DFT results

Calculations on an InAlTe$_{2}$(11$\bar{2}$0) slab [R3m] (6.1 Å film) with r²SCAN yield a mean NN distance of 2.765 Å, a geometric slab thickness excluding atomic radii of 4.976 Å and a closest atom–atom distance of 2.586 Å.

Calculations on Ru$_{2}$SnPb$_{3}$ [Fmm2] with r²SCAN yield a D$_{calc}$ of 12.27 g cm⁻³, a mean NN distance of 2.844 Å, a unit-cell parameter a of 5.900 Å, a b-axis lattice constant of 9.217 Å, a unit cell dimension c of 9.380 Å and an average distance between Sn and its 15 nearest neighbours of 3.314 Å.

Calculations on a neutral vacant Cs site (VCs) in Cs$_{2}$Li$_{2}$ThSe$_{4}$ [C2/m] (27-atom cell, from the pure elements) with HSE06 (remark: doubtful: it includes the strain energy of another functional's geometry) yield a formation enthalpy of 3.62 eV.

With HSE06, we obtain for TaW2Mo8 [C2/m] a calculated energy band gap of 0.00 eV.